crystal, symmetry, case, functional, remark, result, lab value
F8GaNb, "Amm2, No. 38", with the lattice vectors of InNbF8, DD-RSH-CAM, -, theoretical band gap 9.12 eV, -
HfZrNi8As4, Cmmm, +1% biaxial strain in the (100) plane, PBEsol, -, "density of states within about 0.4 eV of the Fermi level 0.716 states/eV per atom; energy relative to the unstrained cell 2.363 meV/atom; mean in-plane stress, positive in tension 3.071 GPa", -
Al4CoFe3, "P4/mmm, No. 123", pressure: 2 GPa, rMS-RPBEl, -, density of states within about 0.2 eV of the Fermi level 0.795 states/eV per atom; spin polarisation near the Fermi level -68.05 %; largest spin moment on one atom 0.812 μB, -
Ba2Nb5O9, "P4/mmm, No. 123", (100)-plane biaxial strain: +1.5%, v2-sregTM, -, density of states within about 0.4 eV of the Fermi level 0.202 states/eV per atom, -
As2Na2OSc2, "I4/mmm, No. 139", +3.6% [001] uniaxial strain, r²SCAN, -, lattice constant a 4.285 Å; lattice constant c 15.67 Å; density 3.484 g/cm³; mean distance to the nearest neighbour 2.535 Å; shortest distance from Sc to its first shell of neighbours 2.142 Å; longest distance from Sc to its first shell of neighbours 2.142 Å, -
Cu2La2PbSn, "P-6m2, No. 187", (0001)-plane biaxial strain: +1.6%, PBEsol, -, volume 24.7 Å³/atom, -
ordered Si0.5Ge0.5S2, "P1, No. 1", -, HSE06, -, energy relative to the I-4 order 2.341 meV/atom, -
Au4Ge, "I4/m, No. 87", with the lattice vectors of Au4Sn, AM05, -, density of states within about 0.2 eV of the Fermi level 0.366 states/eV per atom, -
CoPtRhV, "Pmmm, No. 47", -, LDA, -, energy of formation -0.38 eV/atom, -
EuNiPb3, "I4mm, No. 107", -, PBEsol, -, net moment 1.39 μB/atom, -
Co3Ni2Pt, "P3m1, No. 156", -, HSE06, -, theoretical band gap 0.00 eV, -
CGaTi3, "Pm-3m, No. 221", -, HSE06, -, density of states within about 0.2 eV of the Fermi level 0.399 states/eV per atom, -
PPd6Te2, "I4mm, No. 107", -, r2SCAN+rVV10+SOC, -, density of states within about 0.2 eV of the Fermi level 0.568 states/eV per atom, -
CuIrNbRu, "Pmmm, No. 47", -, vdW-DF, without LO-TO splitting, top optical phonon 212 cm-1, -
Sn3HfS3Se5, P3m1, "+2% biaxial strain in the (0001) plane, other dimensions held", HLE17, -, median energy of the optical transitions 4.523 eV, -
PtS2, R-3m, -, HSE06+D3, -, lattice constant a 3.512 Å; lattice constant c 18.33 Å; density 6.596 g/cm³; mean distance to the nearest neighbour 2.370 Å; shortest distance from Pt to its first shell of neighbours 2.370 Å; longest distance from Pt to its first shell of neighbours 2.370 Å, PtS2 (P-3m1): density = 7.85 g/cm³ (300 K)
EuPt, "P63/mmc, No. 194", -, LDA, -, density of states within about 0.2 eV of the Fermi level 3.904 states/eV per atom; mean Fermi velocity 0.608 10⁵ m/s; spin polarisation near the Fermi level 90.54 %; largest spin moment on one atom 6.617 μB, -
LiO2Ta, "P63/mmc, No. 194", -, LDA, -, theoretical smallest direct gap 1.915 eV, -
chalcopyrite CdSnAs2, I-42d, +1.5% biaxial strain in the (001) plane, AM05, -, theoretical band gap 0.00 eV, "unstrained CdSnAs2 (chalcopyrite, I-42d): band gap = 0.26 eV"
Cd3Be5S4Se4, P3m1, at 4 GPa, r²SCAN, -, mean electron mass 0.32 m_e, -
Br2PSbSr4, "P21/m, No. 11", -, r²SCAN, -, volume 34.8 Å³/atom, -
BiBr3, R-3, -, LDA, -, shear modulus (Hill average) 6.59 GPa; Young's modulus (Hill average) 16.98 GPa; elastic constant C11 22.51 GPa; elastic constant C12 10.50 GPa; elastic constant C13 7.85 GPa, -
B2Co3Ga2, "Cmmm, No. 65", -, HISS, -, density of states within about 0.2 eV of the Fermi level 0.306 states/eV per atom, -
Br2La2P, "P-3m1, No. 164", -, SG4, doubtful: it includes the strain energy of another functional's geometry, energy of formation -1.87 eV/atom, -